rev-vdW-DF2//r2SCAN+rVV10 run on non-crystalline SiO2 with 4.1 surface OH groups per square nanometer, reaction O-H* + Ru(PhEt)(Et-chd) → O-Ru(PhEt)(Et-chd·H)* (Ru(PhEt)(Et-chd) = (1-ethyl-1,4-cyclohexadiene)(ethylbenzene)ruthenium) at a full inhibitor layer of butylphosphonic acid (bound by BuPO3H2 + OH* → PC4H10O3* + H2O; 3.4 per nm²), less one molecule per cell,, 1.45 nm² cell (remark: not checked against measurements; a spectator ligand has slipped on or left its metal; an unconfirmed saddle; one patch of a glass that a learned potential made; the slab has a lower form) finished: ETS − E(separated reactants) = 0.98 eV, surface reaction barrier starting from the adsorbed state = 1.88 eV, transition-state energy difference between the inhibited and uninhibited surfaces (inhibited − uninhibited, each at its best site) = 1.63 eV